Simulation summary

According to HSEsol, a (100)-oriented surface of Hf5CN4 [C2/m, no. 12] (t_film = 9.2 Å) has an electronic DOS in a window of about ±0.2 eV centered on the Fermi energy of 0.217 states/eV per atom.